disordered RuO2 layer on Ru(0001), with 3.8 OH per nm² (a model of ruthenium's native oxide), reaction C4H9S* → C4H9* + S* at a full inhibitor layer of butanethiol (bound by BuSH + OH* → C4H9S* + H2O; 3.8 per nm²), 1.57 nm² cell by transition-state theory on rev-vdW-DF2//r2SCAN+rVV10 (remark: r2SCAN+rVV10 missed its lab check on layers' densities and losses; a structure isn't fully relaxed; its electronic state is in doubt; one patch of a glass that a learned potential made; the loss may only thin the layer; the product can fall back, so it assumes a further step that takes 1 s; the products may lie far above their lowest places; with estimated vibrations) -> log10 of the net turnover frequency in s⁻¹ at 150 °C, neglecting competing reactions -13.6, log10 of the net turnover frequency in s⁻¹ at 250 °C, neglecting competing reactions -11.1, log10 of the net turnover frequency in s⁻¹ at 350 °C, neglecting competing reactions -9.3, log10 of the net turnover frequency in s⁻¹ at 450 °C, neglecting competing reactions -8.1
pristine TiN(100), MoCl5 adsorbed on a full inhibitor layer of imidazole (bound by imidazole → C3H3N2* + ½ H2; 3.9 per nm²), less one molecule per cell,, cell footprint 1.78 nm², gas pressure set to 10 Pa by transition-state theory on rev-vdW-DF2//r2SCAN+rVV10 (remark: not checked against measurements; the inhibitors move aside, over an unknown barrier; with estimated vibrations) -> log10 of the equilibrium fractional coverage by the intact molecule at 400 °C, ignoring reactions 0.0
amorphous HfO2 with 6.7 OH per nm², carrying the product of O-H* + Ru(cymene)(chd) → O-Ru(cymene)(chd·H)*, reaction Ru(cymene)(chd·H)* + H2 → RuH(cymene)(chd·H)* + H* (with that H on an atom that held the fragment), 1.19 nm² cell, gas at 10 Pa by transition-state theory on HSE06-D3(BJ)//r2SCAN+rVV10 (remark: not checked against measurements; a lower path may exist; one patch of a glass that a learned potential made; with estimated vibrations) -> decadic logarithm of the rate coefficient in s⁻¹ for reaction out of the adsorbed state at 250 °C -2.5
clean Cu(111) surface, reaction [C8H17O3P]H* + RuO4 → [C8H17O3P]RuO3(OH)* at a full inhibitor layer of octylphosphonic acid (bound by OctPO3H2 → PC8H18O3* + ½ H2; 5.4 per nm²), less one molecule per cell,, 1.48 nm² supercell by rev-vdW-DF2//r2SCAN+rVV10 (remark: not checked against measurements; the reference layer relaxed to a lower form; the top may be a constrained point on the way into the layer) -> transition-state energy relative to the separated reactants 0.05 eV
bare W(110), reaction [C2H5O]* + MoF6 → F* + [C2H5O]MoF5* at a full inhibitor layer of ethanol (bound by EtOH → C2H5O* + ½ H2; 6.7 per nm²), less one molecule per cell,, 1.48 nm² cell by r2SCAN+rVV10 (remark: not checked against measurements; other bonds change too; the reference layer relaxed to a lower form) -> ΔE, separated reactants → adsorbed products -3.47 eV, overall energy change of reaction from isolated reactants to isolated products -0.60 eV
clean Ir(111) surface, tetrakis(dimethylamido)hafnium adsorbed on a full inhibitor layer of (dimethylamino)trimethylsilane (bound by SiMe3(NMe2) → SiC5H14N* + ½ H2; 1.9 per nm²), cell footprint 1.59 nm², gas pressure set to 10 Pa by transition-state theory on optB88-vdW//r2SCAN+rVV10 (remark: not checked against measurements; with estimated vibrations) -> log10 of the equilibrium fractional coverage by the intact molecule at 250 °C, ignoring reactions -6.3
a-MoO3 surface (4.1 OH nm⁻²) representing the native oxide of molybdenum, reaction [C2H5O]* + MoO2Cl2 → Cl* + [C2H5O]MoO2Cl at a full inhibitor layer of ethanol (bound by EtOH + OH* → C2H5O* + H2O; 3.4 per nm²), less one molecule per cell,, cell footprint 1.46 nm², gas pressure set to 10 Pa by transition-state theory on HSE06-D3(BJ)//r2SCAN+rVV10 (remark: not checked against measurements; from a constrained structure, not a true saddle; one patch of a glass that a learned potential made; the constraint may raise the top; the products lie above the transition state; with estimated vibrations) -> Arrhenius activation energy of the surface reaction starting from the adsorbed state at 400 °C 0.49 eV, decadic logarithm of the rate coefficient in s⁻¹ for reaction out of the adsorbed state at 400 °C 9.6, log10 of the reaction probability per surface collision at 400 °C -3.4
clean Ru(0001) surface, reaction HfCl4 → HfCl3* + Cl* at a full inhibitor layer of methanesulfonic acid (bound by MeSO3H → CH3SO3* + ½ H2; 5.7 per nm²), less one molecule per cell,, cell footprint 1.57 nm², gas pressure set to 10 Pa by transition-state theory on r2SCAN+rVV10 (remark: not checked against measurements; a lower path may exist; an inhibitor lifts off the surface, over an unknown barrier; from a constrained structure, not a true saddle; includes a rearrangement of the surface; the inhibitors move aside, over an unknown barrier; the top may be a constrained point on the way into the layer; with estimated vibrations) -> log10(A / s⁻¹) for the reaction from the adsorbed state at 250 °C 13.2, decadic logarithm of the rate coefficient in s⁻¹ for reaction out of the adsorbed state at 250 °C 1.1
methyl-functionalized amorphous SiO2 (model of SiOCH) with 2.8 Si-CH3/nm² and 1.4 OH/nm², reaction O-H* + Ir(MeCp)(chd) → O-Ir(MeCp)(chd·H)* (Ir(MeCp)(chd) = (1,3-cyclohexadiene)(methylcyclopentadienyl)iridium) at a full inhibitor layer of (dimethylamino)trimethylsilane (bound by SiMe3(NMe2) + H* → SiC3H9* + C2H7N; 0.7 per nm²), 1.45 nm² supercell by ωB97M-V//r2SCAN+rVV10 (remark: not checked against measurements; one patch of a glass that a learned potential made; the slab may have a lower form) -> transition-state energy relative to the separated reactants 1.26 eV, energy barrier with respect to the adsorbed state 2.01 eV, ETS(inhibited) − ETS(uninhibited), each at its best site 0.64 eV, ΔE, separated reactants → adsorbed products -0.09 eV
bare cubic TaN(100), distorted, reaction Hacac → C5H8O2* (in which its C bonds to the surface's N; Hacac = acetylacetone (enol)), 1.54 nm² cell by RPBE//r2SCAN+rVV10 (remark: not checked against measurements; a structure isn't fully relaxed; its electronic state is in doubt; the ideal slab's distortion is peculiar to this cell) -> ΔE, separated reactants → adsorbed products -0.38 eV
bare β-Mo2N(001), reaction HfCl4 → HfCl3* + Cl*, 1.44 nm² supercell by r2SCAN+rVV10 (remark: r2SCAN+rVV10's magnetism here may be an artefact; the slab has a lower form) -> dTS(Hf–Cl) of the bond cleaved in the reaction 4.32 Å, lower limit on the imaginary-mode wavenumber at the TS 71 cm⁻¹, zero-point energy correction to the transition-state energy relative to the separated reactants 0.01 eV
hydroxylated w-ZnO(0001) with 5.6 bridging OH nm⁻², MoOCl4 adsorbed, 1.08 nm² supercell by rev-vdW-DF2//r2SCAN+rVV10 (remark: not checked against measurements; a lower, reacted state exists; includes a rearrangement of the surface; the polar slab has an unscreened field) -> molecular adsorption energy (negative if bound) -3.16 eV
non-crystalline Al2O3 with 7.2 surface OH groups per square nanometer, diethylzinc adsorbed on a full inhibitor layer of aniline (bound by aniline + OH* → C6H6N* + H2O; 4.5 per nm²), cell footprint 1.11 nm², gas pressure set to 10 Pa by transition-state theory on optB88-vdW//r2SCAN+rVV10 (remark: not checked against measurements; one patch of a glass that a learned potential made; the slab has a lower form; with estimated vibrations) -> log10 of the equilibrium fractional coverage by the intact molecule at 250 °C, ignoring reactions -8.1
O-precovered Mo(110) (θ = 0.5 ML, threefold hollows, 2×1 structure), reaction Ru(tmm)(CO)3 → Ru(tmm)(CO)2* + CO* (Ru(tmm)(CO)3 = tricarbonyl(trimethylenemethane)ruthenium) at a full inhibitor layer of butanethiol (bound by BuSH → C4H9S* + ½ H2; 5.0 per nm²), 1.82 nm² supercell by r2SCAN+rVV10 -> r‡(Ru–C) for the reacting atoms 3.48 Å, r‡(C–Mo) for the reacting atoms 2.85 Å
amorphous Si3N4 with surface densities of 4.3 NH2 and 4.3 NH per nm², reaction [C6H5O]* + HfCl4 → Cl* + [C6H5O]HfCl3 at a full inhibitor layer of phenol (bound by phenol → C6H5O* + H*; 1.7 per nm²), cell footprint 1.16 nm², gas pressure set to 10 Pa by transition-state theory on r2SCAN+rVV10 (remark: not checked against measurements; its edge-sharing tetrahedra may be unusually reactive; one patch of a glass that a learned potential made; the slab has a lower form; with estimated vibrations) -> log10 of the net turnover frequency in s⁻¹ at 150 °C, neglecting competing reactions -12.4, log10 of the net turnover frequency in s⁻¹ at 250 °C, neglecting competing reactions -7.5, log10 of the net turnover frequency in s⁻¹ at 350 °C, neglecting competing reactions -4.2
clean Rh(111) surface, reaction MoO2Cl2 → MoOCl2* + O* at a full inhibitor layer of butanethiol (bound by BuSH → C4H9S* + ½ H2; 7.0 per nm²), less one molecule per cell,, cell footprint 0.99 nm², gas pressure set to 10 Pa by transition-state theory on rev-vdW-DF2//r2SCAN+rVV10 (remark: not checked against measurements; an unconfirmed saddle; its electronic state is in doubt; r2SCAN+rVV10's magnetism here may be an artefact; the reference layer relaxed to a lower form; with estimated vibrations) -> decadic logarithm of the rate coefficient in s⁻¹ for reaction out of the adsorbed state at 400 °C -2.2
bare NiAl(110), reaction Hf(OtBu)4 → Hf(OtBu)3* + OtBu* (Hf(OtBu)4 = tetrakis(tert-butoxo)hafnium), 0.92 nm² cell by rev-vdW-DF2//r2SCAN+rVV10 (remark: not checked against measurements) -> ΔE, separated reactants → adsorbed products -0.44 eV
native oxide of Co metal (wurtzite CoO(0001) model, 5.7 bridging OH groups per nm²), reaction C4H9S* → C4H8 + SH* at a full inhibitor layer of butanethiol (bound by BuSH + OH* → C4H9S* + H2O; 5.7 per nm²), 1.40 nm² supercell by r2SCAN+rVV10 (remark: a structure isn't fully relaxed) -> interatomic distance across the newly formed H–S bond in the relaxed product 1.35 Å
Si(100)-(2×1), with one H on each dimer atom, carrying the product of Si-H* + Ru(C6H6)(chd) → Si-Ru(C6H6)(chd·H)*, reaction Ru(C6H6)(chd·H)* + H2 → Ru(chd·H)(H2)* + C6H6 (with the co-reactant's H-H bond parted), 1.18 nm² supercell by r2SCAN+rVV10 (remark: not checked against measurements; a higher saddle may lie on the way; a lower path may exist) -> energy barrier with respect to the adsorbed state 0.94 eV, transition-state energy relative to the separated reactants 0.87 eV
amorphous WO3 surface bearing 4.1 OH groups per square nanometer, a model of the native oxide on W metal, reaction O-[C5H13O2Si]* + MoO2Cl2 → O-MoO2Cl* + [C5H13O2Si]Cl at a full inhibitor layer of trimethoxy(propyl)silane (bound by Si(nPr)(OMe)3 + H* → SiC5H13O2* + CH4O; 2.0 per nm²), cell footprint 1.46 nm², gas pressure set to 10 Pa by transition-state theory on optB88-vdW//r2SCAN+rVV10 (remark: not checked against measurements; an unconfirmed saddle; one patch of a glass that a learned potential made; with estimated vibrations) -> decadic logarithm of the rate coefficient in s⁻¹ for reaction out of the adsorbed state at 400 °C 0.0
rutile SnO2(110) terminated by 4.7 terminal and 4.7 bridging OH groups per nm², reaction O-H* + HfCl4 → O-HfCl3* + HCl, cell footprint 1.29 nm², gas pressure set to 10 Pa by transition-state theory on r2SCAN+rVV10 (remark: this method missed its lab check on sticking probabilities; sensitive to the slab's thickness) -> Arrhenius activation energy of the surface reaction starting from the adsorbed state at 250 °C 0.81 eV, log10(A / s⁻¹) for the reaction from the adsorbed state at 250 °C 11.9, decadic logarithm of the rate coefficient in s⁻¹ for reaction out of the adsorbed state at 250 °C 4.1, log10(k_rev/s⁻¹) at 250 °C 10.2, log10 of the reaction probability per surface collision at 250 °C 0.0
4H-SiC(0001):H (one Si–H bond per topmost Si), reaction Ru(tmm)(CO)3 → Ru(tmm)(CO)2* + CO (Ru(tmm)(CO)3 = tricarbonyl(trimethylenemethane)ruthenium), cell footprint 0.98 nm², gas pressure set to 10 Pa by transition-state theory on rev-vdW-DF2//r2SCAN+rVV10 (remark: this method missed its lab check on sticking probabilities; on the hexagonally stacked one of this polytype's two terraces) -> log10 of the net turnover frequency in s⁻¹ at 150 °C, neglecting competing reactions -18.4, log10 of the net turnover frequency in s⁻¹ at 250 °C, neglecting competing reactions -14.7, log10 of the net turnover frequency in s⁻¹ at 350 °C, neglecting competing reactions -12.1, log10 of the net turnover frequency in s⁻¹ at 450 °C, neglecting competing reactions -10.2
clean Co(0001) surface, tetrakis(ethylmethylamido)hafnium adsorbed, cell footprint 1.47 nm², gas pressure set to 10 Pa by transition-state theory on rev-vdW-DF2//r2SCAN+rVV10 (remark: this method missed its lab check on desorption) -> log10 of the equilibrium fractional coverage by the intact molecule at 250 °C, ignoring reactions -0.4
CoSi2(111) (bare, Si-Co-Si termination), reaction MoCl5 → MoCl4* + Cl*, 1.10 nm² supercell by RPBE//r2SCAN+rVV10 (remark: r2SCAN+rVV10 missed its lab check on barriers) -> transition-state energy relative to the separated reactants -0.75 eV
AlN(0001), with NH2 on three in four of the top Al atoms and NH3 on the rest, carrying the product of N-H* + Ru(EtCp)(NC4H4) → N-Ru(EtCp)* + pyrrole, reaction Ru(EtCp)* + H2 → RuH(EtCp)* + H* (with that H on an atom that held the fragment), cell footprint 1.00 nm², gas pressure set to 10 Pa by transition-state theory on HSE06-D3(BJ)//r2SCAN+rVV10 (remark: not checked against measurements; the polar slab has an unscreened field; the precursor's own reaction is doubtful; the product can fall back, so it assumes a further step that takes 1 s) -> log10 of the net turnover frequency in s⁻¹ at 150 °C, neglecting competing reactions -9.9, log10 of the net turnover frequency in s⁻¹ at 250 °C, neglecting competing reactions -10.1, log10 of the net turnover frequency in s⁻¹ at 350 °C, neglecting competing reactions -10.2, log10 of the net turnover frequency in s⁻¹ at 450 °C, neglecting competing reactions -10.4